Computed values

bilayer with Bi2Te3 on top of PbI2; r2SCAN+rVV10 with HSE06 band edges; barrier height for electrons going from PbI2 to Bi2Te3: -0.786 eV